{"compound": "rhombohedral CoZrGe₂Si₂", "space_group": "No. 160", "method": "PBEsol", "electronic DOS in a window of about ±0.2 eV centered on the Fermi energy [states/eV per atom]": 0.285, "Hill-averaged shear modulus GH [GPa]": 70.62, "modulus of elasticity (Hill average) [GPa]": 180.7, "elastic stiffness coefficient c11 [GPa]": 199.6, "elastic stiffness coefficient c12 [GPa]": 107.5, "elastic stiffness coefficient c13 [GPa]": 82.77}
{"compound": "hexagonal Hf₄C₂AsTe", "space_group": "No. 187", "method": "HSEsol", "electronic DOS in a window of about ±0.2 eV centered on the Fermi energy [states/eV per atom]": 0.231}
{"compound": "rhombohedral ordered GaP₀.₂Sb₀.₈", "space_group": "No. 160", "system": "on the lattice of In5PSb4", "method": "LDA", "electronic DOS in a window of about ±0.2 eV centered on the Fermi energy [states/eV per atom]": 0.095}
{"compound": "MgHfCu2Ga2", "space_group": "P-3m1", "method": "HSE06", "electronic DOS in a window of about ±0.2 eV centered on the Fermi energy [states/eV per atom]": 0.212}
{"compound": "cubic ordered NbGe₀.₂₅Sn₀.₇₅", "space_group": "No. 215", "method": "PBEsol+SOC", "electronic DOS in a window of about ±0.2 eV centered on the Fermi energy [states/eV per atom]": 1.396}
{"compound": "trigonal ordered HfSe₁.₅Te₀.₅", "space_group": "No. 156", "system": "-2.25% uniaxial strain along [1-100], other dimensions held", "method": "r2SCAN+D3(BJ)", "electronic DOS in a window of about ±0.2 eV centered on the Fermi energy [states/eV per atom]": 0.157, "strain energy [meV atom⁻¹]": 4.915, "uniaxial stress (+ tensile, − compressive) [GPa]": -2.617}
{"compound": "orthorhombic W₅Sc", "space_group": "No. 65", "method": "r2SCAN", "electronic DOS in a window of about ±0.2 eV centered on the Fermi energy [states/eV per atom]": 0.625, "isotropically averaged Drude plasma energy [eV]": 4.939, "orientation-averaged ρλ product [10⁻¹⁶ Ω m²]": 11.37}
{"compound": "tetragonal CuZrGe", "space_group": "No. 129", "method": "r2SCAN+SOC", "electronic DOS in a window of about ±0.2 eV centered on the Fermi energy [states/eV per atom]": 0.371}